Simulation summary

DFT (r2SCAN) predicts that substitutional Al on an Ga site with added F near the amorphous Al2O3/amorphous InGaZnO4 interface (6.3 angstroms inside the InGaZnO4 (amorphous) from interface 1) (remark: one site in one model; not checked against measurements) has a F binding energy relative to interstitial F 6.3 Å into a-InGaZnO4, positive if bound, EF at the VBM of a-InGaZnO4 of -1.35 eV and a binding energy (positive if bound) relative to interstitial F 6.3 Å into the amorphous InGaZnO4, Fermi level at mid-gap of amorphous InGaZnO4 of -0.57 eV.